Computed values

The recoil ejection of SiCl2 from the surface of initially clean Si(100)-p(2×2) (asymmetric dimers) with 8.5 Cl/nm² added (COM kick to SiCl2 along the outward normal, 2 Si-Si bonds to slab, group's Si at depth 3.57 Å from topmost atom, A_cell = 1.18 nm², T = 0 K) was studied in r²SCAN molecular dynamics (remark: this method missed its lab check on differences between elements' cohesive energies; the threshold for a recoil of one of its atoms alone could be quite different), where its threshold recoil energy equals 6.06 eV and its ratio of the threshold recoil energy to the frozen-atom removal energy equals 1.62.

The recoil ejection of HfF from the surface of fluorinated monoclinic HfO2(001), with 7.6 bridging F per nm², then modified (added HF: 0.9 per nm²) (outward normal recoil direction for the entire HfF unit, held by 4 Hf-O and 2 Hf-F bonds to the surface, Hf 1.74 Å below the uppermost atom, 1.06 nm² slab at 0 K) was studied in r²SCAN molecular dynamics (remark: not checked against measurements; may be off, as the trajectory didn't conserve energy well; it passes close to another atom; the threshold for a recoil of one of its atoms alone could be quite different), where its threshold recoil energy (at which the Hf leaves as HfF3(OH)) equals 13.8 eV.

Within r²SCAN molecular dynamics, the recoil ejection of F from the surface of initially bare α-Al2O3(0001), then modified (O replaced by 2 F: 2.9 per nm²) (kick along the outward normal to the F atom, which has 2 F-Al bonds to the surface and lies 0.32 Å below the highest atom, 1.37 nm² cell at 0 K) (remark: not checked against measurements; the fragment may still share charge with the slab where its flight was stopped) is found to have a threshold recoil energy of 9.78 eV and a ratio of the threshold recoil energy to the frozen-atom removal energy of 1.27.